Relaxed structures from a DFT study of the gas-phase protolysis Co(CH2CHCH2)(CO)3 + HN(CH3)2 → Co(N(CH3)2)(CO)3 + CH3CHCH2

They can include metastable forms and fragments. Learned potentials proposed many of the starting structures.

The products' complex (8 C, 1 Co, 12 H, 1 N and 3 O atoms, singlet), relaxed in ωB97X-D3(BJ):
25
pbc="F F F"
Co 0.452 0.219 0.738
C -0.941 1.689 -0.253
H -1.007 2.598 0.355
H -0.466 1.799 -1.228
C -1.692 0.587 0.069
H -1.753 -0.232 -0.655
C -2.694 0.559 1.196
H -3.705 0.742 0.794
H -2.488 1.338 1.946
C -0.009 -1.353 1.524
O -0.311 -2.371 1.935
C 0.347 1.194 2.246
O 0.305 1.817 3.198
C 2.038 0.882 0.223
O 3.046 1.221 -0.191
C 1.878 -1.847 -0.764
H 2.85 -1.348 -0.975
H 1.968 -2.323 0.225
H 1.771 -2.657 -1.511
N 0.721 -0.968 -0.823
H -2.719 -0.417 1.703
C 0.627 -0.389 -2.147
H 0.696 -1.191 -2.905
H 1.429 0.346 -2.393
H -0.343 0.105 -2.309

The products' complex (8 C, 1 Co, 12 H, 1 N and 3 O atoms, singlet), relaxed in ωB97X-V:
25
pbc="F F F"
Co 0.404 0.239 0.738
C -0.864 1.647 -0.236
H -0.97 2.573 0.343
H -0.436 1.768 -1.232
C -1.62 0.535 0.106
H -1.711 -0.272 -0.631
C -2.671 0.55 1.192
H -3.661 0.747 0.744
H -2.484 1.339 1.938
C 0.011 -1.349 1.543
O -0.282 -2.366 1.961
C 0.297 1.22 2.247
O 0.26 1.852 3.192
C 2.028 0.859 0.256
O 3.035 1.19 -0.166
C 1.855 -1.824 -0.772
H 2.83 -1.333 -0.997
H 1.952 -2.296 0.219
H 1.737 -2.639 -1.513
N 0.7 -0.94 -0.831
H -2.74 -0.417 1.716
C 0.607 -0.373 -2.161
H 0.687 -1.185 -2.911
H 1.406 0.366 -2.411
H -0.368 0.11 -2.337
